When the reaction Si-CH3 + H2 → Si-H + CH4 of one molecule with one Si-CH3 bond in a-SiCN:H (39 at.% H, Si36N22C28H54) (one site picked for a low-lying product, d(Si–C) = 1.85 Å, attacked Si bound to 2 N + 2 C, leaving C to 3 H + 1 Si, ∠Si–C–X = 108°, 110°, 114°) is calculated with PBE0-D3(BJ) on r2SCAN+rVV10 geometries (remark: the same calculation in r2SCAN+rVV10 missed its lab check on reaction energies; the glass is a bond-switching model), the reaction energy (from the free gas and the empty glass, with the by-product removed to the gas, negative if favourable) is -0.56 eV. When the surface reaction CH3CH(a) → CH2CH(a) + H(a) on the Si termination of TiSi(210) (unit cell axes b < c < a) is calculated with rev-vdW-DF2 (remark: not checked against measurements), the reaction energy (each species adsorbed separately) is 0.40 eV. When the surface reaction CHCCHCCH_ads → CHCCHCC_ads + H_ads on single-crystal Ru(0001) is calculated with rev-vdW-DF2 (remark: not checked against measurements), the reaction energy (each species adsorbed separately) is 0.07 eV. We ran r2SCAN+rVV10//rev-vdW-DF2 on the surface reaction SiCl2F* → SiCl2* + F* on the Si-terminated PtSi(011) surface (axes b < a < c) (remark: not checked against measurements) and found that its reaction energy (each species adsorbed separately) is -0.21 eV. When AlH(CH3)F* ⟶ AlH(CH3)* + F* at the Al-terminated (110) facet of γ-phase TiAl is calculated with RPBE//rev-vdW-DF2 (remark: this method puts whole depositions too far uphill), the reaction energy (each species adsorbed separately) is 0.30 eV. We ran rev-vdW-DF2//r2SCAN+rVV10 on the reaction [S]* + Hf(NMe2)4 → NMe2* + [S]Hf(NMe2)3 (Hf(NMe2)4 = tetrakis(dimethylamido)hafnium) at a full inhibitor layer of butanethiol (bound by BuSH → C4H9* + S* + ½ H2; 2.7 per nm²), less one molecule per cell, on bare tungsten(110) (1.48 nm² supercell) (remark: not checked against measurements) and found that its reaction energy (from the separated reactants to the separated products) is 3.13 eV. We ran PBE0-D3(BJ) on r2SCAN+rVV10 geometries on the reaction Ca-O + H2O → Ca-OH + H-O of one molecule with one Ca-O bond in a-CaMgSi2O6 (at one 2.24 Å bond picked for a low transition state, with the attacked Ca bonded to 5 O, and the leaving O to 1 Si, 1 Mg and 1 Ca at angles of 99° and 107° to the bond) (remark: the same calculation in r2SCAN+rVV10 missed its lab check on reaction energies; a learned potential made the glass; other bonds change too; the search is unsure in glasses with a metal; the attacked bond doesn't fully break) and found that its reaction energy (from the free gas and the empty glass, negative if favourable) is -0.92 eV. When the reaction MoO2Cl2* + BH2* → MoO2Cl* + BH2Cl* on Mo(111) is calculated with RPBE//rev-vdW-DF2 (remark: this method puts whole depositions too far uphill), the reaction energy (each species adsorbed separately) is 0.31 eV. When the reaction SiHCl2* → SiHCl* + Cl* on Si-terminated NbSi2(10-12) is calculated with optB88-vdW//rev-vdW-DF2 (remark: not checked against measurements), the reaction energy (each species adsorbed separately) is -0.52 eV. When the reaction CHNH2* → CHNH* + H* on Si-terminated ZrSi2(021) (axes c < a < b) is calculated with RPBE//rev-vdW-DF2 (remark: not checked against measurements), the reaction energy (each species adsorbed separately) is -0.29 eV. We ran rev-vdW-DF2 on the reaction SiH3N(C(CH3)(NCH(CH3)2))(CH(CH3)2)* → iPr-amd* + SiH3* on Ni/Si-terminated NiSi(111) (iPr-amd: N,N'-diisopropylacetamidinate) (remark: not checked against measurements) and found that its reaction energy (each species adsorbed separately) is -1.40 eV. When CHCHCH* → C2H2* + CH* on Al-terminated θ-CuAl2(001) is calculated with rev-vdW-DF2 (remark: not checked against measurements), the reaction energy (each species adsorbed separately) is 0.09 eV. We ran RPBE//rev-vdW-DF2 on splitting of BH2OC(CH3)(CHC(CH3)(O))* on Cu(111) into co-product adsorbates acetylacetonate (acac*) and BH2* (acac: acetylacetonate) (remark: not checked against measurements) and found that its reaction energy (each species adsorbed separately) is 0.81 eV. We ran RPBE//rev-vdW-DF2 on the reaction Co(acac)* → Co* + acac* on Co/Si-terminated CoSi(100) (acac: acetylacetonate) (remark: this method puts whole depositions too far uphill) and found that its reaction energy (each species adsorbed separately) is 0.46 eV. We ran optB88-vdW//rev-vdW-DF2 on the CH2C(O)O* fragmentation step giving CH2* + CO2* on an Ni(111) slab (remark: not checked against measurements) and found that its reaction energy (each species adsorbed separately) is 0.14 eV. When the surface reaction CH3C(CH2)OH_ads → CH3C(CH)OH_ads + H_ads on single-crystal Rh(111) is calculated with rev-vdW-DF2 (remark: not checked against measurements), the reaction energy (each species adsorbed separately) is -0.17 eV. We ran r2SCAN+rVV10 on the etch step (*Si)3Si• + FNO(g) → (*Si)3SiF + NO(g) (the dangling bond taking F from FNO) on Si(111) covered by 1 ML F (one per top Si atom) (1.15 nm² surface cell) (remark: not checked against measurements) and found that its reaction energy (from the separated reactants to the separated products) is -2.80 eV, its reaction energy (from the separated reactants to the adsorbed products, before desorption) is -2.93 eV and its desorption energy of the gaseous product is 0.13 eV. We ran rev-vdW-DF2//r2SCAN+rVV10 on the reaction O-[C6H11]* + MoCl5 → O-MoCl4* + [C6H11]Cl at a full inhibitor layer of 3-hexyne (bound by hexyne + H* → C6H11*; 2.7 per nm²), less one molecule per cell, on a-TiO2 slab with 4.1 surface OH per nm² (1.46 nm² supercell) (remark: not checked against measurements; one patch of a glass that a learned potential made; the separated products may be too high) and found that its reaction energy (from the separated reactants to the separated products) is -0.50 eV. We ran RPBE//rev-vdW-DF2 on the splitting of surface-bound CH3CH2C into surface-bound CH3CHC and one hydrogen adatom on the molybdenum/silicon-terminated (110) face of tetragonal MoSi2 (remark: not checked against measurements) and found that its reaction energy (each species adsorbed separately) is 0.50 eV. When the reaction Ir(hfac)(CO)2* → Ir(hfac)(CO)* + CO* on Ir(111) (hfac: hexafluoroacetylacetonate) is calculated with r2SCAN+rVV10//rev-vdW-DF2 (remark: this method puts whole depositions too far uphill), the reaction energy (each species adsorbed separately) is -0.23 eV. When the reaction Ti(N(CH3)2)2(NH3)Cl* → Ti(N(CH3)2)2(HCl)(NH2)* on N/Ti-terminated TiN(100) is calculated with r2SCAN+rVV10//rev-vdW-DF2 (remark: this method puts whole depositions too far uphill), the reaction energy (each species adsorbed separately) is 1.77 eV. We ran optB88-vdW//r2SCAN+rVV10 on the reaction [C2H3O2]* + Ru(tmm)(CO)3 → [C2H3O2]Ru(tmm)(CO)2* + CO (Ru(tmm)(CO)3 = tricarbonyl(trimethylenemethane)ruthenium) at a full inhibitor layer of acetic acid (bound by AcOH + OH* → C2H3O2* + H2O; 5.7 per nm²) on w-CoO(0001) with a bridging OH density of 5.7 × 10¹⁴ cm⁻² (Co native oxide model) (1.40 nm² supercell) (remark: not checked against measurements; this method nearly closes the oxide's gap) and found that its reaction energy (from the separated reactants to the adsorbed products) is 1.07 eV and its reaction energy (from the separated reactants to the separated products) is 1.14 eV. We ran r2SCAN+rVV10//rev-vdW-DF2 on surface decomposition of SiH3I* to SiH3* + I* on the Si termination of TiSi2(111) in the C54 phase (remark: not checked against measurements; a pose with a barely broken bond is lower) and found that its reaction energy (each species adsorbed separately) is -0.74 eV. When the reaction Ta((CH3)3CN)(N(CH3)2)2(NH3)* → Ta((CH3)3CN)(N(CH3)2)2(NH2)* + H* on N-terminated ε-TaN(10-11) is calculated with optB88-vdW//rev-vdW-DF2 (remark: this method puts whole depositions too far uphill), the reaction energy (each species adsorbed separately) is -0.98 eV.